Calculated properties

Within RPBE ΔSCF on r2SCAN+rVV10 geometries, an O atom (in CO; bonded to C, and to 2 Ta of the surface) of reacted W(CO)6 (split into C5O5W (on Ta) and CO (on Ta)) on adsorbate-free Ta (110) facet (adsorbed at a surface density of 0.81 × 10¹⁴ per cm²) (remark: its lab check passed, but had no case like this; other products may be lower) is found to have a core-level O 1s binding energy (from the Fermi level, calibrated to one measured line) of 531.71 eV.
Within r2SCAN, a Zn atom (bonded to 4 O; to 5 O without the defect; 2.59 Å from the defect) at interstitial H (charge -1; as a hydroxyl; nearest metals Zn at 2.5 Å, Zn at 2.6 Å, Zn at 2.7 Å, Zn at 2.8 Å and Zn at 2.9 Å) in amorphous indium zinc oxide with an atomic In:Zn ratio of 1:2 (remark: such values missed their lab check; a learned potential made the glass; it may ionize in a larger cell; metals trap two of the electrons, and in HSE06 such forms are almost never as stable as charge +1; includes a lasting rearrangement of the glass) is found to have a quadrupole coupling C_Q of ⁶⁷Zn of 22.1 MHz and a field-gradient asymmetry η of 0.28.
A surface Pt atom (bonded to 9 Pt, and to C and W of the adsorbate; 0.2 Å above the adsorbate-free surface's top heavy atom) beside the adsorbed product of the step W(CO)5* → W(CO)4* + CO* (earlier: W(CO)6 dissociates at its bond to CO) on adsorbate-free Pt (111) facet (adsorbed at a surface density of 0.94 × 10¹⁴ per cm²) was studied in r2SCAN ΔSCF on r2SCAN+rVV10 geometries (remark: its lab check passed, but had no case like this; the program warned about the relaxation's electronic state; the product may have lower forms), where its core-level Pt 4f7/2 binding energy (from the Fermi level, calibrated to one measured line) equals 71.12 eV, its core-level Pt 4f7/2 binding-energy shift (relative to the substrate's own line) equals 0.06 eV, its initial-state part of the Pt 4f7/2 shift (relative to the substrate's own line) equals -0.30 eV and its final-state (screening) part of the Pt 4f7/2 shift (relative to the substrate's own line) equals 0.36 eV.
Within r2SCAN, the vacancy–H complex (V_{O}–Hᵢ) in alpha-quartz SiO₂ (N↑ − N↓ equivalent to 0 μB at q = +1 and 1 μB at q = 0) (remark: one charge is never the lowest (negative U); one vibration describes it poorly; such values missed their lab check) is found to have a Huang Rhys factor (charge +1, from the geometry of charge 0) of 79, an effective phonon energy (charge +1, along the +1/0 configuration coordinate) of 32 meV, an effective phonon energy (charge 0, along the +1/0 configuration coordinate) of 18 meV and an emission width at 0 K (hole capture at charge 0) of 0.54 eV.
Within HSE06 on r2SCAN geometries, an In atom (bonded to 5 O; 3.60 Å from the defect) at an O vacancy holding one H (charge +1; as H on metal; the missing O was bonded to 1 Ga and 2 Zn; nearest metals Ga at 1.8 Å, Zn at 1.9 Å, Zn at 2.1 Å, Zn at 2.9 Å and Ga at 3.3 Å) in amorphous InGaZnO_x (In/Ga/Zn molar ratio 2/1/3) (remark: such values missed their lab check, which had only other elements; a learned potential made the glass) is found to have a quadrupole coupling C_Q of ¹¹⁵In of -232 MHz.
Within r2SCAN+rVV10//rev-vdW-DF2, Ru(CO)₄ adsorbed on the Ru/Si-terminated (110) facet of RuSi with CsCl-type structure at an Si precoverage of 14.4 per nm² (0.97 nm² of surface per periodic cell) (remark: the same calculation in rev-vdW-DF2 missed its lab check on clean surfaces; an adsorbed state may be short-lived; it may split as it lands) is found to have a change in adsorption energy from the clean surface (positive if weaker) of 1.28 eV.
The reaction O-H* + SiMe3(NMe2) → O-SiMe3* + HNMe2 (first ligand exchange) on α-Al₂O₃(1-102) surface, hydroxylated to 4.1 terminal OH nm⁻² and 4.1 bridging OH nm⁻² (cell cross-section 1.22 nm² parallel to the surface) was studied in RPBE//r2SCAN+rVV10 (remark: r2SCAN+rVV10 missed its lab check on barriers; other bonds change too; the saddle may be that of another motion), where its activation barrier (largest rise from a minimum to a saddle) equals 0.78 eV, its transition-state energy (relative to the separated reactants) equals 0.92 eV and its reverse barrier (largest rise from a minimum to a saddle) equals 0.97 eV.
Within r2SCAN+rVV10, polar orthorhombic (Pca21) Hf0.5Zr0.5O2 with Sn on 6.25% of the cation sites ((001) film at 0% biaxial strain, one quasi-random Hf15Zr15Sn2O64 cell, uniform polarization reversal through the tetragonal structure) is found to have a mean travel of the anions relative to the cations of 0.561 Å and an effective charge of an anion over its travel of -1.95 e.
Within harmonic transition-state theory on optB88-vdW//rev-vdW-DF2, the reaction Cu(P(CH3)3)(acac)* → Cu(CH3C(O)CHC(CH2)O)(P(CH3)3)* + H* on Al-terminated θ-CuAl2(001) precovered with 15.9 Al per nm² (1.83 nm² cell, acac: acetylacetonate) (remark: the same calculation in rev-vdW-DF2 missed its lab check on clean surfaces' barriers; the surface itself rearranges; may be too fast, as any rise to the separated fragments isn't counted) is found to have a log10 of the reaction probability per collision from the gas (300 °C) of 0.0.
An O atom (bonded to 2 Ga and 1 Zn; 2.02 Å from the defect) at interstitial H (charge +1; as a hydroxyl; nearest metals Ga at 2.6 Å, In at 2.7 Å, In at 2.7 Å, Zn at 3.2 Å and Ga at 3.2 Å) in amorphous InGaZnO_x (In/Ga/Zn molar ratio 2/3/1) was studied in HSE06 on r2SCAN geometries (remark: such values missed their lab check; a learned potential made the glass; includes a lasting rearrangement of the glass), where its quadrupole coupling C_Q of ¹⁷O equals 3.88 MHz.
an unsupported (01-12) slab of corundum-type α-Al₂O₃ (space group R-3c) containing 8 cation layers (2×2 periodicity, unpassivated, La substituted for Al at 1 per 97 Å² cell in cation layer 1 from the surface, orientation indexed to a = 4.8 Å, b = 4.8 Å, c = 13.0 Å) was studied in r2SCAN+rVV10 (remark: not checked against measurements), where its mean change on doping in the bond vectors of cation layer 1 (counted from the face near the dopants) equals 0.19 Å, its mean change on doping in the bond vectors of cation layer 2 (counted from the face near the dopants) equals 0.07 Å, its mean change on doping in the bond vectors of cation layer 3 (counted from the face near the dopants) equals 0.02 Å, its mean change on doping in the bond vectors of cation layer 4 (counted from the face near the dopants) equals 0.01 Å, its mean change on doping in the bond vectors of cation layer 5 (counted from the face near the dopants) equals 0.00 Å and its mean change on doping in the bond vectors of cation layer 6 (counted from the face near the dopants) equals 0.00 Å.
Within r2SCAN, an O atom (bonded to 2 In and 1 Ga; to 3 In and 1 Ga without the defect; 2.47 Å from the defect) at interstitial H (charge -1; as H on metal; nearest metals In at 1.8 Å, Ga at 1.9 Å, Ga at 2.3 Å, In at 2.6 Å and Ga at 3.7 Å) in amorphous InGaZnO_x (In/Ga/Zn molar ratio 3/2/1) (remark: such values missed their lab check; a learned potential made the glass; usually not the lowest form at this charge; includes a lasting rearrangement of the glass) is found to have a quadrupole coupling C_Q of ¹⁷O of 4.01 MHz and a field-gradient asymmetry η of 0.50.
The reaction Ga-O + NH3 → Ga-NH2 + H-O of one molecule with one Ga-O bond in InGaZnO₄ with an amorphous structure (one scissile bond (2 Å, chosen for a low TS), attacked Ga center bound to 5 O, leaving-group O to 2 Ga and 2 In at 93°, 100° and 121° to the scissile bond) was studied in r2SCAN+rVV10 (remark: not checked against measurements; a learned potential made the glass; other bonds change too; the search is unsure in glasses with a metal), where its energy of the molecule beside the bond before it reacts (relative to the free gas and the empty glass) equals -0.87 eV.
The C–C complex (C_{O}–C_{O}) in polar orthorhombic HfO₂ in Pca2₁ (defect charge +1, O site with CN = 4, C1 point symmetry) was studied in PBEsol at r2SCAN's lattice, where its bond length C-C (at the defect) equals 1.320 Å.
Within rev-vdW-DF2, an ordered monolayer of the amine C4H11N (R-NH2 → RNH2*, R = butyl) on Rh(111) (clean surface) (Γ = 4.6 molecules nm⁻², 2/cell) (remark: this kind of calculation missed its lab check; such changes were mostly too negative) is found to have a change in work function on coating of -3.13 eV.
Within ωB97X-D3(BJ), the transition state of the gas-phase protolysis Ti(N(CH3)2)2Cl2 + HCOOH → Ti(N(CH3)2)2(HCOO)Cl + HCl (on the singlet surface) is found to have a Ti-Cl distance (breaking bond) of 3.03 Å, a Ti-Cl Mayer bond order (breaking bond) of 0.27, a H-O distance (breaking bond) of 1.44 Å, a H-O Mayer bond order (breaking bond) of 0.23, a Ti-O distance (forming bond) of 1.94 Å and a Ti-O Mayer bond order (forming bond) of 0.53.
the short-circuited Pd/PbZr₀.₅Ti₀.₅O₃/Pd heterostructure (tetragonal P4mm film, all layers (001)-oriented) (16 cation planes thick, ending in (Zr,Ti)O2 below and PbO above, ordered alloy, fcc Pd strained to fit the film, single domain, polarized toward the top interface) was studied in TASK on r2SCAN+rVV10 geometries (remark: not checked against measurements; sensitive to the k-mesh; sensitive to spin), where its out-of-plane electric field in the film (negative if it opposes the polarization) equals 0.6 MV/cm.
The Mg–P complex (Mg_{Si}–P_{C}) in 4H-SiC in P6₃mc (4H polytype, charge +1, spin 1, on the quasi-cubic site of C and the quasi-cubic site of Si, about Cs symmetry, nucleus: Si with 4 C at 1.85 to 1.88 Å, 1.85 Å from the atom with the most spin, mean of 2 alike, the higher in isotropic coupling's size of 2 such) was studied in DD-PBE0 on HSE06 geometries (remark: the isotropic part lacks core polarization), where its isotropic ²⁹Si hyperfine coupling a equals 14.1 MHz and its axial ²⁹Si hyperfine coupling b (A∥ = a + 2b) equals -0.48 MHz.
Within HSE06-D3(BJ)//r2SCAN+rVV10, the reaction O-Ga(NMe2)2* + H2O → O-Ga(NMe2)(OH)* + HNMe2 (co-reactant's ligand exchange; following O-H* + Ga(NMe2)3 → O-Ga(NMe2)2* + HNMe2; the grafted Ga is bonded to one O and one OH of the surface) on hydroxylated (0001) surface of wurtzite-type ZnO, bearing 5.6 bridging OH groups per square nanometre (cell cross-section 1.08 nm² parallel to the surface) (remark: not checked against measurements; the polar slab has an unscreened field) is found to have an adsorption energy before reaction (negative if bound) of -1.29 eV, a reaction energy (from the separated reactants to the separated products) of -0.37 eV, a reaction energy (from the separated reactants to the adsorbed products, before desorption) of -0.56 eV and a desorption energy of the gaseous product of 0.19 eV.
Within r2SCAN+rVV10 on rescaled rev-vdW-DF2 geometries, outward diffusion of F at the Si-terminated TaSi2(10-12) surface (the most weakly bound atom of an adsorbed layer of 9.8 F atoms/nm² (10 per cell), with the others left on the surface, from its most stable site up to 2.15 Å deep to that on the surface) (remark: not checked against measurements; the layer reconstructs the surface, and other reconstructions may be lower; metastable, as a structure with a displaced host atom lies over 1 eV lower; the saddle leads to a state with another adatom moved) is found to have an overall barrier (without zero-point energy) of 0.13 eV.
Within a mean-field microkinetic model on r2SCAN+rVV10//rev-vdW-DF2 (worse than guessing on published processes), thermal ALD of Ir on Ir(111) from Ir(cod)Cp, then O3, then H2 (doses: 10 Pa for 2 s then 100 Pa for 10 s then 100 Pa for 10 s, with 5 s purges, cod: 1,5-cyclooctadiene) (remark: this model missed its lab check; the model has no sink for the precursor's carbon, so any that stays limits growth) is found to have a lowest temperature of the ALD window (scanned from 50 to 400 °C) of 325 °C.
The reaction OH(surface) + HBr(g) → Br(surface) + H2O(g) on hydroxylated rutile SnO₂(110) with 4.7 terminal and 4.7 bridging OH per nm², after replacement of 7.0 OH per nm² by Br (simulation cell with a 1.29 nm² cross-section parallel to the surface) was studied in HSE06//r2SCAN+rVV10 (remark: not checked against measurements; sensitive to the slab's thickness), where its mean reaction energy (from zero up to this coverage) equals -0.11 eV and its mean reaction energy (from 4.7 per nm² up to this coverage) equals 0.23 eV.
Within ωB97M-V//ωB97X-D3(BJ), the gas-phase insertion pathway from BBr₃ + SiHCl to BBr₂SiHBrCl is found to have a reaction enthalpy at 298 K of -195.5 kJ/mol, a Gibbs energy of reaction at 100 °C and 1 bar of -137.7 kJ/mol, a Gibbs energy of reaction at 200 °C and 1 bar of -121.1 kJ/mol, a Gibbs energy of reaction at 300 °C and 1 bar of -104.6 kJ/mol and a Gibbs energy of reaction at 400 °C and 1 bar of -88.0 kJ/mol.
Within r2SCAN+rVV10 with HSE06 band edges + a hydrogenic model with r2SCAN's band mass, Na at the Pb position in B1 PbSe (remark: spin-orbit coupling matters here, and is left out; this method missed its lab check) is found to have a transition level above valence band (0/-1) of 0.00 eV and a transition level below conduction band (0/-1) of 0.72 eV.
An O atom (bonded to 1 In and 2 Zn; 3.85 Å from the defect) at an O vacancy holding one H (charge +1; as H on metal; the missing O was bonded to 1 In and 2 Zn; nearest metals Zn at 1.7 Å, Zn at 1.9 Å, In at 2.2 Å, Zn at 3.3 Å and Zn at 3.5 Å) in amorphous In-Zn oxide (In:Zn = 1:1) was studied in r2SCAN (remark: not checked against measurements; a learned potential made the glass; without the cell's charged background, about 0.2 eV higher per unit of positive charge; with the core hole its sign may differ), where its initial-state O 1s binding-energy shift (relative to its element's mean in the defect-free film) equals -0.14 eV and its initial-state O 1s binding-energy shift (relative to the same atom without the defect) equals 0.00 eV.
Sb on Bi's site in rhombohedral Bi2Te3 in R-3m (in the growth that favours it most, with chemical potentials relative to the elements of 0 eV for Sb and -0.34 eV for Bi) was studied in r2SCAN+rVV10 with HSE06 band edges (remark: not checked against measurements), where its formation energy with Fermi level at valence band top (charge 0) equals 0.01 eV and its formation energy with Fermi level in mid gap equals 0.01 eV.
Within r2SCAN molecular dynamics, one impact of a neutral 25 eV Kr atom on Si0.5Ge0.5(100)-(2×1), with one Cl on each dimer atom (incident along the normal, aimed at a point 0.1 Å from the highest Si atom, on a line that passes 0.64 Å from Cl 1.9 Å above the top and 0.10 Å from Si at the top, slab at 0 K, depths below the host's highest atom, negative above it) (remark: one trajectory, not a mean) is found to have a depth of the projectile (at 57.8 fs) of -2.49 Å, a depth of the projectile (at 76.2 fs) of -1.94 Å, a depth of the projectile (at 132.5 fs) of -0.72 Å, a depth of the projectile (at 216.5 fs) of -1.10 Å, a depth of the projectile (at 258.5 fs) of -1.71 Å and a depth of the projectile (at 336.5 fs) of -2.96 Å.
Si on Hf's site next to Y on Hf's site in HfSiO4 in I41/amd (charge 0, spin 1/2, about Cs symmetry, nucleus: O with 1 Si at 1.61 Å and 2 Hf at 2.12 to 2.27 Å, 2.7 Å from the atom with the most spin, mean of 2 alike) was studied in HSE06 (remark: a lower, rearranged state exists), where its principal ¹⁷O hyperfine value (smallest in size) equals 3.65 MHz, its principal ¹⁷O hyperfine value (middle in size) equals 3.86 MHz, its principal ¹⁷O hyperfine value (largest in size) equals -11.7 MHz and its core-polarization part of the isotropic ¹⁷O hyperfine coupling equals 4.04 MHz.
The reaction NH2(surface) + HCl(g) → Cl(surface) + NH3(g) on GaN(10-10), with one NH2 on each top Ga and one H on each top N, after replacing 6.1 NH2 per nm² by Cl (0.99 nm² cell) was studied in RPBE//r2SCAN+rVV10 (remark: not checked against measurements), where its mean reaction energy (from zero up to this coverage) equals -0.84 eV and its mean reaction energy (from 4.1 per nm² up to this coverage) equals -0.53 eV.
Within PBEsol on r2SCAN geometries, P interstitial in a-W₂C (relaxed from the largest voids, site-averaged) (remark: not checked against measurements; a learned potential made the glass; an estimate, as the glass settled further at some sites; the glass settled further at some sites) is found to have a solution energy (against bulk P) of -0.21 eV.
Within RPBE//rev-vdW-DF2, dissociation of adsorbed Si₂H₆ into 2 adsorbed SiH₃ on Mo(321) at a F precoverage of 10.8 nm⁻² (1.11 nm² of surface per periodic cell) (remark: the layer rearranges into a higher form than its reference, and a lower one may exist; the barrier may be too low, as DFT didn't follow the whole path) is found to have a reverse activation barrier from the separately adsorbed products of 1.14 eV and an energy of the transition state relative to the gas-phase reactant of 1.09 eV.
the gas-phase dissociation Ti(NHtBu)(OMe)3⁻ → Ti(NHtBu)(OMe)2 + OCH3⁻ was studied in ωB97M-V//ωB97X-D3(BJ) (remark: not checked against measurements), where its dissociation energy at 0 K equals 3.01 eV.